r2SCAN meta-GGA gives KNi<sub>2</sub>SbTe<sub>2</sub> (P6<sub>3</sub>/mmc) a magnetic moment of 0.00 μB per atom.

r2SCAN+rVV10 gives HfTiN<sub>2</sub>Cl<sub>2</sub> (P2<sub>1</sub>/m) a magnetic moment of 0.00 μB per atom.

r2SCAN+rVV10 gives Na2NiTe2 (C2/m) a magnetic moment of 0.00 μB per atom.

DFT (PBE) gives Lu<sub>2</sub>SiO<sub>4</sub>S (P4/nmm) a magnetic moment of 0.00 μB per atom.

r2SCAN+U fit to orders, Monte Carlo gives CoF2 (P-3m1) (transition: Curie) a Curie temperature by the fit to orders of 49 K.

r2SCAN+U gives RbCo<sub>2</sub>F<sub>6</sub> (F-43m) a largest atomic moment of 3.13 μB, a magnetisation of 0.09 T and a lead of parallel spins over the best other order of -106 meV per magnetic atom.

r2SCAN meta-GGA gives CuRh<sub>2</sub>O<sub>6</sub> (Pnnm) (non-spin-polarized) a formation energy of -0.73 eV per atom.

BEEF-vdW gives Yb<sub>2</sub>ZrS<sub>4</sub> (I4/mmm) a magnetic moment of 0.00 μB per atom.